First-principles data

r²SCAN predicts that the (103) face of TaWSi4 (No. 129) has a work function of 4.8 eV.
r²SCAN+rVV10 predicts that the (210) face of ordered In0.5Ga0.5 (No. 123) has a work function of 4.1 eV.
PBEsol gives the (112) face of Fe6Be3Ga2Si5 (No. 123) a work function of 4.8 eV.
r²SCAN gives the (001) face of HfNb2C3 (No. 129) a work function of 3.6 eV.
r²SCAN gives the (001) surface of Ca2Cu3Zn8Al6 (P-1) a work function of 3.9 eV.
r²SCAN predicts that the (112) surface of BaPd2Sb2 (P4/nmm) has a work function of 3.7 eV.
r²SCAN+rVV10 gives the (11-20) face of LuHf7NiRh4Ir3Bi8 (No. 160) (spin polarisation off) a work function of 4.0 eV.
r²SCAN predicts that the (001) face of InNb4O5F (No. 123) has a work function of 3.8 eV.
r²SCAN gives the (100) face of CaLa3Rh4O14 (No. 53) a work function of 4.6 eV.
PBEsol predicts that the (100) surface of Hf3TiN4 (I4/mmm) has a work function of 2.4 eV.
r²SCAN gives the (20-25) face of Gd2Ir3Zn (No. 166) a work function of 3.6 eV.
r²SCAN+rVV10 gives the (101) face of KLiZnSbP (No. 129) a work function of 2.6 eV.
r²SCAN gives the (01-14) face of V2Mn5Co2Al3 (No. 164) a work function of 4.7 eV.
r²SCAN predicts that the (21-30) surface of Sc2SiBSe (P63/mmc) has a work function of 3.9 eV.
r²SCAN gives the (011) face of ReP3 (No. 62) a work function of 5.1 eV.
r²SCAN predicts that the (010) face of Tb6IrSe5 (No. 12) has a work function of 2.9 eV.